Compound  Symmetry  System  Functional  Remark  Result
Nb0.5Ti0.5NiP  Pnma  chemically disordered alloy  r2SCAN  -  mixing energy 1.7 meV/atom; interaction parameter 0.021 eV per shared site; net spin moment 0.00 μB/atom; density 7.03 g/cm³; volume above Vegard's law 0.1 %
Ti2In0.75Al0.25N  P63/mmc  chemically disordered alloy  r2SCAN  -  mixing energy 5.2 meV/atom; interaction parameter 0.111 eV per shared site; density 6.01 g/cm³; volume above Vegard's law 0.0 %
Hf0.952Mo0.048S2  P-3m1  chemically disordered alloy  r2SCAN+rVV10  -  mixing energy 11.4 meV/atom; interaction parameter 0.757 eV per shared site; net spin moment 0.03 μB/atom; density 5.95 g/cm³; volume above Vegard's law 0.3 %
Hf2.5Ti2.5Si4  P41212  chemically disordered alloy  r2SCAN  -  mixing energy 22.8 meV/atom; interaction parameter 0.164 eV per shared site; density 7.60 g/cm³; volume above Vegard's law 0.7 %
W0.25Au0.75  Im-3m  chemically disordered alloy  r2SCAN  The cell didn't keep the structure that is given, since its atoms lie 0.45 Å (rms) from their sites and it was strained by 13%, so its values are those of a distorted form  mixing energy 280.7 meV/atom; interaction parameter 1.497 eV per shared site; density 18.81 g/cm³; volume above Vegard's law 1.7 %
Sc0.233Y0.767S  Fm-3m  random alloy  r2SCAN  -  mixing energy 16.0 meV/atom; interaction parameter 0.178 eV per shared site; density 4.52 g/cm³; volume above Vegard's law 0.4 %
NbV0.75P0.25O5  Pnma  chemically disordered alloy  r2SCAN  -  mixing energy 4.0 meV/atom; interaction parameter 0.149 eV per shared site; density 3.33 g/cm³; volume above Vegard's law -2.6 %
InN0.979As0.021  P63mc  chemically disordered alloy  r2SCAN  -  mixing energy 16.4 meV/atom; interaction parameter 1.613 eV per shared site; density 6.84 g/cm³; volume above Vegard's law -0.1 %
LaGdO3  Ia-3  random alloy  r2SCAN  -  mixing energy 12.6 meV/atom; interaction parameter 0.126 eV per shared site; net spin moment 0.00 μB/atom; density 6.71 g/cm³; volume above Vegard's law -0.1 %
YV0.75Co0.25O3  Pnma  random alloy  r2SCAN+U  -  mixing energy -31.8 meV/atom; interaction parameter -0.847 eV per shared site; net spin moment 0.37 μB/atom; density 5.63 g/cm³; volume above Vegard's law 1.6 %
CaLu1.5Al0.5O4  Pnma  chemically disordered alloy  r2SCAN  -  mixing energy 52.6 meV/atom; interaction parameter 0.982 eV per shared site; density 7.35 g/cm³; volume above Vegard's law 1.1 %
Sr0.969Ru0.031O  Fm-3m  chemically disordered alloy  r2SCAN  -  mixing energy 10.6 meV/atom; interaction parameter 0.703 eV per shared site; net spin moment 0.00 μB/atom; density 5.12 g/cm³; volume above Vegard's law -0.5 %
Co2Fe0.75Ta0.25Ga  Fm-3m  chemically disordered alloy  r2SCAN  -  mixing energy 20.9 meV/atom; interaction parameter 0.445 eV per shared site; net spin moment 1.07 μB/atom; density 9.65 g/cm³; volume above Vegard's law 0.4 %
Cu2GeTe2.267Se0.733  Imm2  chemically disordered alloy  r2SCAN+rVV10  -  mixing energy 10.4 meV/atom; interaction parameter 0.113 eV per shared site; density 6.04 g/cm³; volume above Vegard's law 0.1 %
LuNb0.1Ta0.9O4  C2/c  chemically disordered alloy  r2SCAN  -  mixing energy 0.1 meV/atom; interaction parameter 0.006 eV per shared site; density 9.61 g/cm³; volume above Vegard's law 0.0 %
Ge0.756Zn0.244Te  R3m  chemically disordered alloy  r2SCAN+rVV10  The semilocal gap was 0.06 eV narrower at other k-points than at the end members' valleys, so the gap is too wide by about that  mixing energy 5.9 meV/atom; interaction parameter 0.064 eV per shared site; density 5.99 g/cm³; volume above Vegard's law -1.7 %
MgSiP0.5As1.5  I-42d  chemically disordered alloy  r2SCAN  -  mixing energy 3.2 meV/atom; interaction parameter 0.034 eV per shared site; density 3.29 g/cm³; volume above Vegard's law -0.1 %
MgSe0.489S0.511  F-43m  chemically disordered alloy  r2SCAN+rVV10  -  mixing energy 5.6 meV/atom; interaction parameter 0.045 eV per shared site; density 2.72 g/cm³; volume above Vegard's law -0.1 %
Ga0.867Ru0.133As  F-43m  random alloy  r2SCAN  -  mixing energy 60.8 meV/atom; interaction parameter 1.052 eV per shared site; density 5.49 g/cm³; volume above Vegard's law 0.6 %
YCr0.25P0.75O4  I41/amd  chemically disordered alloy  r2SCAN+U  -  mixing energy 3.8 meV/atom; interaction parameter 0.121 eV per shared site; net spin moment 0.04 μB/atom; density 4.27 g/cm³; volume above Vegard's law 0.1 %
Hg0.879Pb0.121Te  F-43m  random alloy  r2SCAN+rVV10  The cell didn't keep the structure that is given, since its atoms moved up to 1.2 Å from their sites and it was strained by 5%, so its values are those of a distorted form; The semilocal gap was 0.21 eV narrower at other k-points than at the end members' valleys, so the gap is too wide by about that  mixing energy 5.1 meV/atom; interaction parameter 0.096 eV per shared site; density 7.94 g/cm³; volume above Vegard's law -4.3 %
Ge0.933Ru0.067Te  R3m  random alloy  r2SCAN+rVV10  -  mixing energy 5.9 meV/atom; interaction parameter 0.188 eV per shared site; density 6.38 g/cm³; volume above Vegard's law -1.3 %
Ni0.733Fe0.267Al  Pm-3m  chemically disordered alloy  r2SCAN  -  mixing energy -1.5 meV/atom; interaction parameter -0.016 eV per shared site; density 5.98 g/cm³; volume above Vegard's law -1.5 %
Fe0.5Ta0.5B  Cmcm  chemically disordered alloy  r2SCAN  -  mixing energy 143.9 meV/atom; interaction parameter 1.151 eV per shared site; net spin moment 0.59 μB/atom; density 10.73 g/cm³; volume above Vegard's law 4.6 %
Cu0.75Ag0.25GaS2  I-42d  chemically disordered alloy  r2SCAN  -  mixing energy 10.7 meV/atom; interaction parameter 0.228 eV per shared site; density 4.49 g/cm³; volume above Vegard's law -0.1 %
Ti0.5Fe0.5B  Pnma  chemically disordered alloy  r2SCAN  -  mixing energy 33.6 meV/atom; interaction parameter 0.269 eV per shared site; density 5.55 g/cm³; volume above Vegard's law 0.6 %
Ca0.75La0.25VO3  Pnma  chemically disordered alloy  r2SCAN+U  -  mixing energy -9.0 meV/atom; interaction parameter -0.241 eV per shared site; net spin moment 0.00 μB/atom; density 4.90 g/cm³; volume above Vegard's law 0.0 %
Gd0.25Er0.75VO4  I41/amd  chemically disordered alloy  r2SCAN  -  mixing energy 1.4 meV/atom; interaction parameter 0.046 eV per shared site; net spin moment without the 4f moments of Er 0.00 μB/atom; density 5.89 g/cm³; volume above Vegard's law 0.0 %
Lu1.8Sc0.2Si2O7  C2/m  random alloy  r2SCAN  -  mixing energy 1.3 meV/atom; interaction parameter 0.082 eV per shared site; density 5.98 g/cm³; volume above Vegard's law -0.1 %
Pd0.25Ir0.75Si  Pnma  chemically disordered alloy  r2SCAN  -  mixing energy -45.5 meV/atom; interaction parameter -0.486 eV per shared site; density 11.51 g/cm³; volume above Vegard's law 0.4 %
Ni0.5Mg0.5Ta2O6  P42/mnm  random alloy  r2SCAN+U  -  mixing energy 0.0 meV/atom; interaction parameter -0.001 eV per shared site; net spin moment 0.00 μB/atom; density 8.11 g/cm³; volume above Vegard's law 0.0 %
Li0.75Ag0.25TaO3  R3c  chemically disordered alloy  r2SCAN  -  mixing energy 22.1 meV/atom; interaction parameter 0.590 eV per shared site; density 7.82 g/cm³; volume above Vegard's law 1.7 %